Cs$_{2}$Ca$_{2}$H$_{2}$Cl$_{3}$F in Cmme was studied in SevenNet-0+D3(BJ) (machine-learned potential), where its E$_{f}$ equals -2.0 eV atom⁻¹.

Within r²SCAN, tetragonal SRO327 is found to have an E$_{f}$ of -2.3 eV atom⁻¹.

Within WC, TiAg5 in P4/mmm (remark: doubtful: it includes the strain energy of another functional's geometry) is found to have an E$_{f}$ of 0.0 eV atom⁻¹.

ZrCo$_{2}$Sb$_{2}$ in P$\bar{3}$m1 was studied in LDA (remark: doubtful: it includes the strain energy of another functional's geometry), where its E$_{f}$ equals -0.3 eV atom⁻¹.

Within SevenNet-l3i5 (machine-learned potential), enargite-type copper selenophosphate is found to have an E$_{f}$ of -0.1 eV atom⁻¹.

Within rev-vdW-DF2, LiSbS in P2$_{1}$/m is found to have an E$_{f}$ of -0.8 eV atom⁻¹.

AgAu in Pmma was studied in PBEsol, where its E$_{f}$ equals -0.1 eV atom⁻¹. When Ag0.5Au0.5 (alloy, Fm-3m) is measured, the formation enthalpy is -0.95 kcal/mol (solid solution).

CdGa$_{4}$Sb$_{4}$S in R3m was studied in MACE-MPA-0 (machine-learned potential), where its E$_{f}$ equals -0.2 eV atom⁻¹.

Hf5Sb4 in P63/mcm was studied in vdW-DF3-opt2, where its E$_{f}$ equals -0.4 eV atom⁻¹.

NaAgTlAlS$_{4}$ in I$\bar{4}$ was studied in WC (remark: doubtful: it includes the strain energy of another functional's geometry), where its E$_{f}$ equals -0.7 eV atom⁻¹.

Within BLYP, Ca$_{2}$MgPd$_{4}$Ga$_{3}$ in P$\bar{4}$m2 (remark: doubtful: it includes the strain energy of another functional's geometry) is found to have an E$_{f}$ of -0.7 eV atom⁻¹.

TaW$_{6}$ in C2/m was studied in PBEsol, where its E$_{f}$ equals -0.1 eV atom⁻¹.

Within LDA, Ti4CrMoNi2 in P4/mmm is found to have an E$_{f}$ of -0.3 eV atom⁻¹.

Within HSE06, L12 AgCu3 in Pm-3m is found to have an E$_{f}$ of 0.1 eV atom⁻¹.

Within PBEsol, MnCoP in P4/nmm is found to have an E$_{f}$ of -0.6 eV atom⁻¹.

TaCoNi$_{2}$ in P4/mmm was studied in r2SCAN+rVV10, where its E$_{f}$ equals -0.2 eV atom⁻¹.

Within TM, Ta$_{3}$WSe$_{6}$ in R3 (remark: doubtful: it includes the strain energy of another functional's geometry) is found to have an E$_{f}$ of -0.4 eV atom⁻¹.

FePt$_{3}$Ni$_{2}$ in Cmmm was studied in PBEsol, where its E$_{f}$ equals -0.2 eV atom⁻¹.

Within PBEsol, MoNi5Si6 in P4mm is found to have an E$_{f}$ of -0.5 eV atom⁻¹.

Within PBEsol, ordered Al$_{2.5}$Ga$_{1.5}$N$_{3}$Sb in Cm is found to have an E$_{f}$ of -0.4 eV atom⁻¹.

ScSiSe$_{3}$ in R$\bar{3}$ was studied in LDA (remark: doubtful: it includes the strain energy of another functional's geometry), where its E$_{f}$ equals -1.0 eV atom⁻¹.

Within PBEsol, Fe$_{7}$Pt$_{2}$Pd$_{5}$ in P4/mmm is found to have an E$_{f}$ of -0.1 eV atom⁻¹.

Ag2CuAsSe4 in Ama2 was studied in r²SCAN (remark: doubtful: it includes the strain energy of another functional's geometry), where its E$_{f}$ equals -0.1 eV atom⁻¹.

MgSn$_{2}$O$_{3}$ in P4mm was studied in r2SCAN+D3(BJ), where its E$_{f}$ equals -1.8 eV atom⁻¹.

TiWS$_{3}$Se in P3m1 was studied in PBEsol (remark: doubtful: it includes the strain energy of another functional's geometry), where its E$_{f}$ equals -1.0 eV atom⁻¹.

Within r²SCAN, SrLaPd$_{2}$As$_{2}$ in Imm2 is found to have an E$_{f}$ of -1.3 eV atom⁻¹.

Within BEEF-vdW, RhTeBr in P3m1 is found to have an E$_{f}$ of -0.5 eV atom⁻¹.

Mo$_{16}$AgAu in C2/m was studied in PET-MAD-S 1.6 (machine-learned potential), where its E$_{f}$ equals 0.1 eV atom⁻¹.

Within r2SCAN+rVV10, GaBiC in R$\bar{3}$m is found to have an E$_{f}$ of 0.7 eV atom⁻¹.

Within r²SCAN, CaMg$_{2}$Ir in Cmcm is found to have an E$_{f}$ of -0.4 eV atom⁻¹.

Ca$_{2}$BiSbO$_{6}$ in C2/m was studied in LAK, where its E$_{f}$ equals -2.3 eV atom⁻¹.

Within SevenNet-0+D3(BJ) (machine-learned potential), C20H8S2 in P21/c is found to have an E$_{f}$ of 0.0 eV atom⁻¹.